Simulation summary

monoclinic RhNiCu2 (010) in C2/m, 7.7 Å film by PBEsol => magnetic moment 0.21 μB per atom
cubic MnRuIrGe in F-43m by r2SCAN => magnetic moment 1.01 μB per atom
cubic Ba2LaRuS6 in Fm-3m by r2SCAN (remark: not the ground state) => magnetic moment 0.30 μB per atom
orthorhombic USi in Pnma by r2SCAN => magnetic moment 1.01 μB per atom
SrCuNiF6 in C2, (100) surface, 5.4 Å film by PBEsol (remark: doubtful: two programs disagree under PBEsol) => magnetic moment 0.33 μB per atom
Fe4Co8Si3Ge in Pm-3m by PBEsol => magnetic moment 1.30 μB per atom
hexagonal Sc2Co3In in P63/mmc by PBEsol (remark: doubtful) => magnetic moment 0.34 μB per atom
tetragonal Ti3CoPd2 in P4/mmm by PBEsol => magnetic moment 0.08 μB per atom
rhombohedral SmTlS2 in R-3m by optB86b-vdW+U+SOC => magnetic moment 1.24 μB per atom
triclinic CuTa2O6 (100) in P-1, 14.6 Å film by r2SCAN (remark: not the ground state) => magnetic moment 0.11 μB per atom
VSnO4 in I41md, (100) surface, 9.8 Å film by BEEF-vdW => magnetic moment 0.17 μB per atom
Ce2S3, thin (001)-oriented layer, about 8 Å thick by PBEsol => magnetic moment 0.40 μB per atom